HSE06 hybrid DFT predicts that KMg2(BF4)F4 (P2_1/m) has a theoretical minimum direct energy gap of 8.97 eV.